- HgIn2PbCl4 in C2/m: DFT-PBEsol (remark: without LO-TO splitting) highest optical phonon frequency at Γ 198 1/cm
- LaAuGa2Al4 in P4/mmm: mBEEF computed band gap 0.00 eV
- CaLaIr₂ in Fm3̄m, #225: SevenNet-0 (machine-learned potential) (remark: without LO-TO splitting) highest optical phonon frequency at Γ 186 1/cm
- Pb₅Si₃ in Cm, #8: DFT-r2SCAN density of states within about 0.2 eV of the Fermi energy 0.147 states/eV per atom
- CoIr₂Si₆ in P3̄m1, #164: PET-OMat-S (machine-learned potential) elastic stiffness constant C44 58.11 GPa, polycrystalline Poisson's ratio ν (Hill average) 0.381, v_L (polycrystal) 5.485 km/s, transverse elastic wave velocity in the polycrystal 2.403 km/s, θ_D from elastic constants 329.6 K
- In2S3 in R-3c, -2% biaxial strain in the (11-20) plane: TASK computed smallest direct gap 2.104 eV; vs measured: unstrained In2S3 (β, I41/amd): smallest direct gap 2.03 eV (300 K, optical)
- Zr5Li in P4/mmm: RPA@r2SCAN ΔE_f 0.11 eV per atom
- ordered Ba₀.₂₅Sr₀.₇₅Si₀.₂₅Ge₀.₇₅ in Pmm2, #25: DFT (LDA) computed band gap 0.00 eV
- ordered Ta₀.₈Nb₀.₂ in R3̄m, #166: DFT-HSE06 (remark: without LO-TO splitting) highest optical phonon frequency at Γ 173 1/cm
- NaHSeO₄ in I4̄, #82: DFT-r2SCAN directional harmonic mean hole mass ⟨1/m_h*⟩⁻¹ 2.711 m₀
- RbTaF₆ in Fm3̄m, #225, uniaxial strain ∥ [111]: +1%: DFT-r2SCAN average ε_∞ 1.656, orientationally averaged refractive index in the long-wavelength limit 1.287, birefringence (n_e − n_o) 0.001
- ordered Ge₀.₃₇₅Si₀.₆₂₅ in R3m, #160: DFT-r2SCAN ΔE_f 0.01 eV per atom
- hcp Co, under +3% shear between [11̄00] and [0001]: DFT-HSE06 (remark: doubtful: it relaxed to a cell whose proportions differ from the given one's by over 8%) computed band gap 0.00 eV; vs measured: unstrained Co (P63/mmc): band gap 0 eV (a metal, no gap)
- W₂RuPt in Cmmm, #65: PET-OMAD-S (machine-learned potential) (remark: without LO-TO splitting) highest optical phonon frequency at Γ 220 1/cm
- SeO2 in P42/mbc, +2.25% shear strain between [110] and [001]: rVV10 lowest Γ-point phonon frequency excluding acoustic modes (imaginary reported as negative) 29.87 1/cm
- Nb3W2 in R-3m: DFT-HSE06 V/N 16.9 Å³/atom
- Ge₃Pb₃C₂ in Pmm2, #25: DFT-HSE06 V/N 21.5 Å³/atom
- ordered Ca₂ZnSb₀.₅As₀.₅Bi in Cm, #8: r2SCAN+D3(BJ)-ATM ΔE_f -0.93 eV per atom
- BAl3N2As2 in Cm: MACE-MPA-0 (machine-learned potential) (remark: without LO-TO splitting) highest optical phonon frequency at Γ 625 1/cm
- LiMgP in R3̄m, #166: DFT-HSE06 computed smallest direct gap 2.823 eV
- Sc₃As₂S in P3̄m1, #164: SevenNet-l3i5 (machine-learned potential) (remark: without LO-TO splitting) highest optical phonon frequency at Γ 254 1/cm
- CsTiO6I in P312, -2% biaxial strain in the (0001) plane: DFT-PBEsol (remark: without LO-TO splitting) highest optical phonon frequency at Γ 683 1/cm
- Hg₄BeSe₄Te in Imm2, #44: MACE-MPA-0 (machine-learned potential) (remark: without LO-TO splitting) highest optical phonon frequency at Γ 442 1/cm
- Sn2Ge4SeTe5 in P3m1: rev-vdW-DF2 electron band mass 0.27 m₀